{"formula": "TiSiC2", "sg": "P-4m2, #115", "xc": "PBEsol", "enthalpy of mixing ΔH_mix from the F-43m end members SiC and TiC [meV/atom]": 171.6}